| Formula | Space group | Functional | Absorption of a small sphere in water (400 to 700 nm) [μm²/μm³] | Absorption of a small sphere in water (700 to 1350 nm) [μm²/μm³] |
|---|---|---|---|---|
| Sr$_4$Zn$_3$Si | Pmm2, orthorhombic | r2SCAN meta-GGA | 33 | 8.6 |
| Zr5Al2Sb | I4/mcm | r2SCAN meta-GGA | 16 | 6.9 |